1. RhNi2Te6 (space group P-31m): PBEsol elastic stiffness coefficient c33 72.43 GPa, elastic stiffness coefficient c44 24.42 GPa, ν_H 0.303, speed of sound (longitudinal, polycrystalline) 3.543 km s⁻¹, polycrystalline transverse sound velocity 1.883 km s⁻¹, Θ_D (elastic) 222.3 K
2. Zr2Se (space group P6_3/mmc, No. 194), tellurium incorporated on the selenium sublattice (Te_Se), substituted fraction x = 1/8: r2SCAN cell length a 3.525 angstrom, c 12.42 angstrom, average nearest-neighbor distance at the 6-coordinate dopant site 2.868 angstrom, volume change per atom 1.554 %
3. K2NiF4-type Ca2SiO4 (space group I4/mmm, No. 139), (001)-oriented surface, t_film = 11.6 Å: rigid-ion Morse (force field) specific surface energy 0.98 J m-2
4. NbTiZrN3 (space group I4mm, No. 107), neutral missing niobium atom (v_Nb), pure-element reservoirs, 30-atom supercell: LDA (remark: doubtful: it includes the strain energy of another functional's geometry) energy of formation 1.78 eV
5. NbOBr2 (space group C2, No. 5), 2D form, 2L: MACE-MPA-0+D3(BJ) (machine-learned potential) energy of cleavage 0.28 J m-2
6. MoW3S3Se5 (space group Pm, No. 6): r²SCAN+D3(BJ) cell length a 5.620 angstrom, b 3.249 angstrom, c 12.90 angstrom
7. FeSN (space group Pmn2_1, No. 31): MS1 calculated energy gap 0.00 eV
8. 2H-VSe2, 2D form, 2L: HSE06+D3(BJ) VBM depth below vacuum 5.97 eV